r2SCAN+rVV10 gives BiSb3S6 [P21/m] a density ρ of 4.97 g/cm^3, an energy relative to competing phases of 33 meV/atom and a cohesive energy Ec of 3.26 eV atom⁻¹.
r2SCAN predicts that SbSiN [Pca21] has a G of 22 GPa and a Young's modulus of 53 GPa.
r2SCAN gives Hf8N [Pnnm] a compression modulus of 126 GPa.
r2SCAN+rVV10 gives LiVO3·H2O [P21/m] a mean atomic volume of 8.9 Å³ per atom.